First-principles data

Pd4AgTe (space group P21/m)
functional: r2SCAN
Fermi-level DOS projected onto Pd 4d orbitals (per eV per Pd atom): 0.40
Fermi-level DOS projected onto Ag 4d orbitals (per eV per Ag atom): 0.069
Fermi-level DOS projected onto Te 5s orbitals (per eV per Te atom): 0.050
Fermi-level DOS projected onto Te 5p orbitals (per eV per Te atom): 0.57

Bi1 Mn1 S5 Sr2 (space group Cmc21)
functional: r2SCAN
elastic stiffness C11: 98.6 GPa
elastic stiffness C12: 33.6 GPa
elastic stiffness C13: 36.2 GPa
elastic stiffness C22: 63.0 GPa
elastic stiffness C23: 33.3 GPa
elastic stiffness C33: 65.6 GPa

Hf1 Mn1 O6 Sr2 (space group C2/m)
functional: r²SCAN+U
conduction-band effective mass along the bc-plane normal: 0.57 m₀
m_e* along c: 0.77 m₀
effective electron mass in the b direction: 0.78 m₀

Ag1 Br6 K1 Tl1 (space group C2)
functional: HSE06
computed band gap: 1.15 eV

Mg4 Rh5 Ti1 (space group P4/mmm)
functional: r2SCAN
ε′(633 nm): -3.0
imaginary dielectric function ε_2(633 nm): 14

C2 Ti3 (space group C2/m)
functional: r2SCAN
Fermi-level DOS projected onto Ti 3d orbitals (per eV per Ti atom): 0.63
Fermi-level DOS projected onto C 2p orbitals (per eV per C atom): 0.057

Ag2 Cl6 In1 Li1 (space group R3)
functional: r²SCAN shifted to the HSE06 gap
static refractive index n(0): 1.87
optical dielectric constant: 3.51
real refractive index (589 nm): 1.91
zero-frequency electronic birefringence Δn(0): 0.035
birefringence (λ = 589 nm): 0.039
Abbe number: 31

Am1 S6 Y3 (space group P21/m)
functional: r2SCAN
magnetic moment at the Am site: 5.93 μ_B

Bi6Ti3WO18 (space group P1)
functional: r2SCAN
computed minimum direct energy gap: 2.81 eV
computed electronic band gap E_g with SOC included: 2.69 eV

V2CS2 (space group R-3m)
functional: r²SCAN+rVV10
bulk resistivity times mean free path along the axis where the product is largest: 116 ×10⁻¹⁶ Ω m²

Ge2 Hf6 Ni1 (space group P-62m)
functional: r2SCAN
mean Hf Bader volume: 17.1 Å3
mean Ni Bader volume: 19.8 Å3
mean Ge Bader volume: 24.1 Å3

Cu1 Ge2 O6 Zn1 (space group C2/c)
functional: r²SCAN shifted to the HSE06 gap
static refractive index n(0): 1.83
optical dielectric constant: 3.35
real refractive index (589 nm): 1.86
zero-frequency electronic birefringence Δn(0): 0.061
birefringence (λ = 589 nm): 0.066
Abbe number: 39